DFT results

According to PBE+rVV10L, hexagonal FeTe [P63/mmc] (+1% uniaxial strain along [0001]) has a density of states within about 0.2 eV of the Fermi level of 0.841 states/eV per atom, a mean Fermi velocity of 3.449 10⁵ m/s, a spin polarisation near the Fermi level of -9.40 % and a largest spin moment on one atom of 1.549 μB. Experimentally, unstrained FeTe (P4/nmm) has an ordered moment of 2 μB (for Fe, approximate value, slight excess Fe, neutron diffraction).
At the LDA level, TiW6 [Fmmm] shows a density of states within about 0.2 eV of the Fermi level of 0.630 states/eV per atom.
At the SCAN level, MoReTe4 [No. 187] (P = 6 GPa) shows a density of states within about 0.2 eV of the Fermi level of 0.530 states/eV per atom.
At the r2SCAN level, NbVC [No. 156] ((11-20) biaxial strain, ε = +1.5%) shows a density of states within about 0.2 eV of the Fermi level of 0.402 states/eV per atom.
According to PBE, TiCrC2 [P4/mmm] (remark: doubtful) has a density of states within about 0.2 eV of the Fermi level of 0.666 states/eV per atom and a mean Fermi velocity of 3.444 10⁵ m/s.
According to r2SCAN, B1 erbium monosulfide (remark: not the ground state) has a density of states within about 0.2 eV of the Fermi level of 3.486 states/eV per atom, a mean Fermi velocity of 0.710 10⁵ m/s, a spin polarisation near the Fermi level of -93.10 % and a largest spin moment on one atom of 2.450 μB.
At the PBEsol level, FePtPd2Ni4 [No. 99] shows a density of states within about 0.2 eV of the Fermi level of 1.255 states/eV per atom, a spin polarisation near the Fermi level of -52.03 % and a largest spin moment on one atom of 2.956 μB.
According to rSCAN, niobium monocarbide [No. 187] has a density of states within about 0.2 eV of the Fermi level of 0.783 states/eV per atom and a mean Fermi velocity of 3.734 10⁵ m/s.